Simulation summary

Crystal & Symmetry & Case & Functional & Result \\
\hline
GeSb$_{2}$Se$_{2}$Te$_{2}$ & R3m & - & LDA & calculated widest gap near the Fermi level 0.253 eV; calculated gap between filled and empty levels 0.253 eV \\
GaAl2As3 & Imm2 & (100) surface, 6.0 Å film & PW91 & ionization potential 5.16 eV \\